DFT results

r²SCAN gives the orthorhombic AuBaGe₂(0 0 1) surface [Cmcm] (11.2 Å thick film) a work function Φ of 3.35 eV.
PET-OMAD-S (machine-learned potential) gives monoclinic AgCu₄Pt [C2/m] a K0 of 159 GPa.
r²SCAN gives orthorhombic AgF₅Mg₂ [Cmcm] a formation enthalpy of -3.12 eV per atom.
LDA gives neutral V_Ir in rhombohedral Ca₂IrSi [R3m] (supercell size: 28 atoms, reference: pure elements) (remark: doubtful: it includes the strain energy of another functional's geometry) a defect formation enthalpy ΔHf of 2.27 eV.
r²SCAN gives Sn_Ga (site 4 of 6) in monoclinic AlAsGa₃N₃ [Pm] (1 of 12 replaced) a ΔE_sub of 1.21 eV.
r2SCAN+rVV10+SOC gives neutral Inᵢ in hexagonal C₂InSnY₄ [P-6m2] (supercell size: 32 atoms, reference: pure elements) (remark: doubtful: it includes the strain energy of another functional's geometry) a defect formation enthalpy ΔHf of -0.92 eV.
HSE12 predicts that Si_Ga in cubic Ba₂GaSn₆ [Fm-3m] (1 of 4 replaced) has a DOS near EF (about ±0.4 eV) of 0.400 states/eV per atom.
PBEsol gives Fe7PdB4 [Imma] (middle pair) a DOS near EF (about ±0.4 eV) of 0.764 states/eV per atom, a spin polarisation near the Fermi level of -18.70 %, a total spin magnetic moment of the cell of 25.55 μB, a maximum atom-resolved spin moment of 2.075 μB and an E(pair) − E(isolated defects) of -0.213 eV.
r²SCAN gives Ti2PdPt [C2/m] an average distance between Pt and its 12 nearest neighbours of 2.794 Å and an average distance between Pd and its 12 nearest neighbours of 2.797 Å.
r²SCAN gives cubic ordered Ni₂Sn₀.₅Si₀.₅O₄ [F-43m] a transverse sound velocity vt of the polycrystalline aggregate of 3.381 km s⁻¹ and a Debye characteristic temperature from elastic data of 521.3 K.
r²SCAN gives a free-standing 2D crystal of monoclinic CrISe [P2₁/m] (2L) a mh* (harmonic average over directions) of 1.683 m_e and a maximum atom-resolved spin moment of 3.223 μB.
PBEsol predicts that hexagonal AuC₂Na [P-6m2] (remark: doubtful) has a length of lattice vector c of 5.177 Å.
r²SCAN gives orthorhombic Cu₂GeHgS₂Se₂ [Fmm2] a lattice parameter a of 7.968 Å, a lattice constant b of 8.010 Å and a length of lattice vector c of 10.79 Å.
r²SCAN predicts that neutral Agᵢ in tetragonal AgBiOSe [P4/nmm] (32-atom supercell) has a greatest distance moved by any host atom of 1.608 Å.
r²SCAN gives neutral V_Zn (site 5 of 5) in trigonal ordered Hg₀.₃₇₅Zn₀.₆₂₅S₀.₈₇₅Se₀.₁₂₅ [P3m1] (48-atom supercell) (remark: doubtful: the moment doesn't fit the electron count, so bands are partly filled on this k-mesh) a total spin magnetic moment of the cell of 0.750 μB and a maximum atom-resolved spin moment of 0.116 μB.
HSE12s predicts that monoclinic Ag₇Al₂AuSb [Cm] has a mean atomic volume of 18.0 Å^3/atom.
HSE06 gives the monoclinic GaO₅SrTa(0 1 0) surface [C2/c] (9.2 Å thick film) an electron affinity (EA) of 3.64 eV.
PBEsol predicts that the trigonal Br₆GeScTl(11-20) surface [P312] (10.5 Å thick film) has an electron affinity (EA) of 3.80 eV.
PBEsol+DMFT predicts that neutral Bᵢ in tetragonal MoSi [P4/nmm] (32-atom supercell) has a maximum long-time d-shell magnetic moment in the paramagnetic phase of 0.078 μB and a largest unscreened (instantaneous) d-shell local moment of 1.723 μB.
SevenNet-0 (machine-learned potential) gives tetragonal La₂Nb₂O₅S₂ [I4/mmm] an elastic constant C44 of 18.48 GPa and a Hill-averaged Poisson ratio of 0.352.
rVV10 gives hexagonal ordered NbW₀.₅Mo₀.₅Se₄ [P-6m2] a DOS near EF (about ±0.4 eV) of 0.441 states/eV per atom.
MS0 predicts that Mg_Nb in D022 Al₃Nb (1 of 9 replaced) has a DOS near EF (about ±0.4 eV) of 0.193 states/eV per atom.
r2SCAN+rVV10 gives the tetragonal In₂LaNi₉(1 0 0) surface [P4/mbm] (12.3 Å thick film) a total magnetic moment per atom of 0.32 μB per atom.
LDA predicts that the tetragonal Mn₂ZnZr₃(1 1 0) surface [P4/mmm] (9.0 Å thick film) (remark: doubtful: it includes the strain energy of another functional's geometry) has a surface formation energy of 2.12 J m⁻².
HSE06 gives neutral V_Zn in tetragonal BaMgPt₂Zn [I-4m2] (supercell size: 25 atoms, reference: pure elements) (remark: doubtful: it includes the strain energy of another functional's geometry) a defect formation enthalpy ΔHf of 1.56 eV.
r²SCAN predicts that tetragonal In₄Rh₅Zr [P4/mmm] has a DOS near EF (about ±0.2 eV) of 0.429 states/eV per atom.
HSE06 predicts that Se_N in hexagonal Hf₄N₂SZn [P-6m2] (1 of 8 replaced) has a DOS near EF (about ±0.4 eV) of 0.271 states/eV per atom.
HSE12s gives the (110) surface of RuCo2Ni2Al5 [P4mm] (8.2 Å film) a calculated band gap of 0.00 eV.
optB88-vdW predicts that Sb_As (next to 1 Al, 1 Ga and 2 In) in monoclinic AlAs₃GaIn [C2] (1 of 18 replaced) has a calculated widest DOS gap near the Fermi level EF of 0.394 eV and a calculated gap between the highest occupied and lowest unoccupied levels of 0.394 eV.
PBEsol gives neutral V_Ni in tetragonal B₂HfNi₂ [I4/mmm] (25-atom supercell) a DOS near EF (about ±0.4 eV) of 0.548 states/eV per atom.
SCAN predicts that neutral V_H in cubic HPd₃Tl [Pm-3m] (supercell size: 40 atoms, reference: pure elements) (remark: doubtful: it includes the strain energy of another functional's geometry) has a defect formation enthalpy ΔHf of 0.53 eV.
PBEsol gives the monoclinic In₂S₃(0 1 0) surface [P2₁/m] (13.6 Å thick film) (remark: doubtful: the cells may differ in a second way, such as a distortion that only some of them made, so their differences needn't come from the stated change) a surface formation energy of 0.40 J m⁻².